Crystal, Functional, Remark, Hole injection barrier [eV]
P6/mmm NbAu2(11-20) on Fm-3m PbS(100), r²SCAN+rVV10 with HSE06 band edges, this method failed a lab check: a barrier's change between two metals on one substrate, 0.27
Cu3Mo gate on a-SiO2, r²SCAN with HSE06 band edges, a learned potential made the glass; doubtful, 5.276